{"compound": "ordered Zn0.5Cd0.5O", "space_group": "Cm", "method": "r2SCAN+SOC", "volume [Å³ per atom]": 13.8}
{"compound": "Zr5InPb3", "space_group": "P63/mcm", "system": "Mo substituting for Zr (7-fold site), 1 in 20", "method": "r2SCAN", "substitution energy [eV]": 2.10}
{"compound": "AlGa6As5Sb2", "space_group": "P1", "system": "Si dopant on a Sb site (next to 3 Al and 1 Ga), 1 in 6", "method": "PBEsol", "remark": "doubtful", "substitution energy [eV]": 0.52}
{"compound": "(100)-oriented BiAlSr2O6 surface", "space_group": "I4/m", "system": "11.1 Å film", "method": "EV93", "electron affinity [eV]": 4.68}
{"compound": "RhIr4La2Ge3", "space_group": "C222", "system": "Ag dopant on an Ir site (site 1 of 3), 1 in 12", "method": "r2SCAN-L", "remark": "doubtful: it includes the strain energy of another functional's geometry", "substitution energy [eV]": 1.63}
{"compound": "CoHfYAs2", "space_group": "P63mc", "system": "neutral As on the Hf site, 30-atom cell, from the pure elements", "method": "WC", "remark": "doubtful: it includes the strain energy of another functional's geometry", "formation energy [eV]": 2.74}
{"compound": "(110)-oriented PdPt2 surface", "space_group": "I4/mmm", "system": "5.9 Å film", "method": "r2SCAN", "density of states within about 0.2 eV of the Fermi level [states/eV per atom]": 1.838}
{"compound": "AlNa3As2", "space_group": "Ibam", "system": "neutral As vacancy, 48-atom cell, from the pure elements", "method": "LDA", "remark": "doubtful: it includes the strain energy of another functional's geometry", "formation energy [eV]": 2.77}